DFT results

Calculations on cubic Au4In7Sb (space group P-43m, #215) with r2SCAN+SOC (remark: doubtful) yield an electronic DOS in a window of about ±0.4 eV centered on the Fermi energy of 0.287 states/eV per atom.
Calculations on orthorhombic Hf3ZrTi2Au3Cu3 (space group Cmm2, #35) with r2SCAN yield an electronic DOS in a window of about ±0.4 eV centered on the Fermi energy of 0.518 states/eV per atom.
Calculations on tetragonal Ta3S2 (space group I4/mmm, #139) with rVV10 yield an electronic DOS in a window of about ±0.4 eV centered on the Fermi energy of 0.561 states/eV per atom.
Calculations on orthorhombic Sc3Ti2GaCo6 (space group Immm, #71) with PBEsol yield an electronic DOS in a window of about ±0.4 eV centered on the Fermi energy of 0.637 states/eV per atom, a spin polarization ratio near the Fermi energy of 19.04 %, a G_VRH of 61.84 GPa, a Young's modulus (Voigt–Reuss–Hill average) of 163.4 GPa, a maximum phonon frequency at Γ (simulation cell) of 326.2 cm-1 and a largest on-site spin moment of 0.448 μ_B.
Calculations on rhombohedral Pd3Se2 (space group R32, #155) with vdW-DF yield an electronic DOS in a window of about ±0.4 eV centered on the Fermi energy of 0.518 states/eV per atom.
Calculations on La2SeO (space group P4/mmm) with r2SCAN yield an electronic DOS in a window of about ±0.4 eV centered on the Fermi energy of 0.534 states/eV per atom.
With HISS+SOC, we obtain for orthorhombic Hf2ZrGa3Al6 (space group Fmmm, #69) an electronic DOS in a window of about ±0.4 eV centered on the Fermi energy of 0.231 states/eV per atom.
With PBEsol, we obtain for tetragonal NbVF6 (space group I4/mmm, #139) (+4.5% biaxial strain in the (001) plane, other dimensions held) an electronic DOS in a window of about ±0.4 eV centered on the Fermi energy of 0.488 states/eV per atom, a maximum phonon frequency at Γ (simulation cell) of 533.0 cm-1, a largest on-site spin moment of 2.106 μ_B, an energy relative to the unstrained structure of 44.45 meV/atom and a mean in-plane normal stress in the tension-positive convention of 8.799 GPa.
With rMS-RPBEl, we obtain for trigonal TiAg (space group P-3m1, #164) (4 + 4 superlattice) an electronic DOS in a window of about ±0.4 eV centered on the Fermi energy of 0.826 states/eV per atom.
With r2SCAN, we obtain for monoclinic GaAl6N3As4 (space group C2/m, #12) an electronic DOS in a window of about ±0.4 eV centered on the Fermi energy of 0.154 states/eV per atom.
With MVS, we obtain for tetragonal ordered CoPt4Zn0.5Cd0.5 (space group I4/mmm, #139) (at 15 GPa) an electronic DOS in a window of about ±0.4 eV centered on the Fermi energy of 0.604 states/eV per atom, a spin polarization ratio near the Fermi energy of -46.15 % and a largest on-site spin moment of 2.203 μ_B.
Calculations on monoclinic ordered Y3Al0.5Ga0.5Se2 (space group C2/m, #12) with LAK yield an electronic DOS in a window of about ±0.4 eV centered on the Fermi energy of 0.226 states/eV per atom.